Simulation summary

## WMoO6 (space group Amm2), +2.25% shear strain between [010] and [001]
DFT-PBE results
E(ε) − E(0): 0.821 meV/atom
shear component of the stress tensor: 0.806 GPa

## RuAl7 (space group C2/m), at 3 GPa
PET-MAD-S 1.6 (machine-learned potential) results
cell volume per atom: 14.4 A^3/atom